Computed values

compound  symmetry  case  theory  result
ordered Sn$_{0.25}$Ge$_{0.75}$  I$\bar{4}$2d  Sn-site Ga, site fraction 1/8  DFT-HSE06  density of states within about 0.4 eV of the Fermi level 0.122 states/eV per atom
Fe6CoPtNi4  Cm  neutral Pt-on-Ni antisite (site 1 of 4), 36-atom cell  DFT-PBEsol  density of states within about 0.4 eV of the Fermi level 0.993 states/eV per atom; spin polarisation near the Fermi level -16.74 %; net spin moment of the cell 58.58 μB; largest spin moment on one atom 2.658 μB